DFT results

Bi2MoO6 (space group Pca2_1) by r²SCAN -> highest mode slope 2.6 cm-1/GPa, highest mode Gruneisen parameter 0.13, bulk modulus 46 GPa
Li2TiF6 (space group P42/mnm), electrons by HSE06 + spin-orbit coupling (remark: The electrons are so heavy that they may hop rather than move in bands, which the calculation assumes) -> highest power factor over relaxation time (300 K) 3.8 ×10¹⁰ W/(m K² s), highest power factor over relaxation time (600 K) 2.7 ×10¹⁰ W/(m K² s), highest power factor over relaxation time (900 K) 2.1 ×10¹⁰ W/(m K² s)
CuAlTe2 (space group Pm), free carriers (electrons) by HSE06 + spin-orbit coupling -> Seebeck coefficient at 600 K (doping 1e+18 per cm³) -546 μV/K, Seebeck coefficient at 600 K (doping 1e+19 per cm³) -351 μV/K, Seebeck coefficient at 600 K (doping 1e+20 per cm³) -173 μV/K, Seebeck coefficient at 600 K (doping 1e+21 per cm³) -71 μV/K
monoclinic YbO(OH) by HSE06 -> electronic permittivity 3.42, refractive index 1.85, birefringence 0.061, reflectance below the gap 0.089, electronic polarisability 4.46 Å³ per formula unit
MoSiP3O11 (space group R-3c), T = 600 K by r²SCAN+U -> cubic forces at classical thermal displacements percent of harmonic 19, four phonon percent of heat carrying phonons scattering 29, tunnelling percent of conductivity 35
SrAl2Si2O8 (space group P-3c1), T = 600 K by r²SCAN -> median free path (heat carriers) 5.7 nm, median speed (heat carriers) 3.1 km/s, median lifetime (heat carriers) 2.5 ps
Mn3Cr3O8 (space group C2/m), T = 600 K by r²SCAN+U -> cubic forces at classical thermal displacements percent of harmonic 23, four phonon percent of heat carrying phonons scattering 7, tunnelling percent of conductivity 5
AgMnIn4S8 (space group R3m), T = 600 K by r²SCAN (remark: metallic, and in good metals electrons carry most of the heat; the lattice part leaves out scattering by electrons, so may be too high) -> lattice thermal conductivity (a) 1.2 W/(m K), lattice thermal conductivity (b) 1.2 W/(m K), lattice thermal conductivity (c) 1.1 W/(m K)
BiPdSbO6 (space group P-31c), hole transport by HSE06 + spin-orbit coupling -> Seebeck coefficient at 600 K (doping 1e+18 per cm³) 567 μV/K, Seebeck coefficient at 600 K (doping 1e+19 per cm³) 375 μV/K, Seebeck coefficient at 600 K (doping 1e+20 per cm³) 225 μV/K, Seebeck coefficient at 600 K (doping 1e+21 per cm³) 119 μV/K
AgScTe2 (space group P-3m1) by r²SCAN + spin-orbit coupling (remark: The undoped crystal's own electrons and holes change the coefficient by 10 μV/K or more up to 10¹⁸ per cm³ at 300 K, up to 10¹⁹ at 600 K and up to 10²⁰ at 900 K, and the second set's often at heavier doping and lower temperature too. Those values hang on the gap, and on giving electrons and holes the same relaxation time. r2SCAN usually makes a gap too narrow. HSE06 gives these bands a gap of 0.52 eV) -> undoped Seebeck coefficient (300 K) 105 μV/K, undoped Seebeck coefficient (600 K) 44 μV/K, undoped Seebeck coefficient (900 K) 29 μV/K
CaPtSi (space group P2_13), hole transport by r²SCAN + spin-orbit coupling (remark: The undoped crystal's own electrons and holes change the coefficient by 10 μV/K or more up to 10²¹ per cm³ at 300 K, up to 10²¹ at 600 K and up to 10²¹ at 900 K, and the second set's often at heavier doping and lower temperature too. Those values hang on the overlap, and on giving electrons and holes the same relaxation time. HSE06 gives these bands no gap) -> Seebeck coefficient at 300 K (doping 1e+18 per cm³) 8 μV/K, Seebeck coefficient at 300 K (doping 1e+19 per cm³) 8 μV/K, Seebeck coefficient at 300 K (doping 1e+20 per cm³) 8 μV/K, Seebeck coefficient at 300 K (doping 1e+21 per cm³) 8 μV/K
YbHCl (space group P4/nmm) by r²SCAN -> electron Frohlich coupling 1.32, electron polaron binding 46 meV, electron polaron mass 0.74 m_e, mean longitudinal polar phonon 35 meV
InNbTeO5(TeO3) (space group Pca2_1) by r²SCAN -> rms displacement at 298 K (In, a) 0.076 Å, rms displacement at 298 K (In, b) 0.094 Å, rms displacement at 298 K (In, c) 0.088 Å, rms displacement at 298 K (Nb, a) 0.064 Å, rms displacement at 298 K (Nb, b) 0.075 Å, rms displacement at 298 K (Nb, c) 0.064 Å
CaBiCuS3 (space group P21/m), electrons by HSE06 + spin-orbit coupling -> Seebeck coefficient at 600 K (doping 1e+18 per cm³) -579 μV/K, Seebeck coefficient at 600 K (doping 1e+19 per cm³) -381 μV/K, Seebeck coefficient at 600 K (doping 1e+20 per cm³) -188 μV/K, Seebeck coefficient at 600 K (doping 1e+21 per cm³) -50 μV/K
Se2S (space group C2) by r²SCAN + spin-orbit coupling -> undoped conductivity over relaxation time (900 K) 0.0021 ×10¹⁸ per Ω m s
ThSe2 (space group Pnma), hole transport by r²SCAN + spin-orbit coupling (remark: The undoped crystal's own electrons and holes change the coefficient by 10 μV/K or more up to 10¹⁸ per cm³ at 900 K, and the second set's often at heavier doping and lower temperature too. Those values hang on the gap, and on giving electrons and holes the same relaxation time. r2SCAN usually makes a gap too narrow. HSE06 gives these bands a gap of 1.03 eV) -> Seebeck coefficient at 300 K (doping 1e+18 per cm³) 414 μV/K, Seebeck coefficient at 300 K (doping 1e+19 per cm³) 231 μV/K, Seebeck coefficient at 300 K (doping 1e+20 per cm³) 117 μV/K, Seebeck coefficient at 300 K (doping 1e+21 per cm³) 50 μV/K